First-principles data

- SrCa3O4 (Pm-3m), Sr on Ca's site, in the growth that favours it most: r²SCAN with HSE06 band edges E_form at the VBM (q = 0) 0.03 eV